Calculations on S-site Br (BrS) in ordered GeSe0.25S0.75 (P-1, No. 2) with derived from HSE06, and from the study of a defect (r2SCAN+rVV10, against HSE06's band edges) yield a formation energy of ionized Br with the Fermi level at the conduction band minimum of 1.89 eV. With derived from HSE06, and from a hydrogen-like model (on r2SCAN's band mass), and from the study of a defect (r2SCAN, against HSE06's band edges), we obtain for S-site Br (BrS) in Cd3BeS4 (I-42m, No. 121) a formation energy of ionized Br with the Fermi level at the conduction band minimum of 1.35 eV.